Calculated properties

With r2SCAN+rVV10, we obtain for AlCl3 on the 2×1 reconstructed Si(100) surface terminated by one Br per dimer atom (molecularly adsorbed at 0.85 per nm²) a shortest bond from adsorbate Al to surface Br of 2.71 Å and a largest change in Al-Cl bond length on adsorption of 0.030 Å.